Task: estimate the DFT-r2SCAN result for CuZr<sub>6</sub>P<sub>2</sub> (space group P-62m) (remark: without LO-TO splitting).
Answer: highest zone-center phonon 299 cm⁻¹

Task: estimate the SevenNet-0 (machine-learned potential) result for Ga<sub>2</sub>In<sub>2</sub>AsSb<sub>3</sub> (space group R-3m) (remark: without LO-TO splitting).
Answer: highest zone-center phonon 120 cm⁻¹

Task: estimate the SevenNet-0 (machine-learned potential) result for Co<sub>4</sub>VSc<sub>3</sub> (space group R-3m) (remark: without LO-TO splitting).
Answer: highest zone-center phonon 249 cm⁻¹

Task: estimate the PET-MAD-S 1.6 (machine-learned potential) result for TiZnBr<sub>6</sub> (space group Fm-3m) (remark: without LO-TO splitting).
Answer: highest zone-center phonon 229 cm⁻¹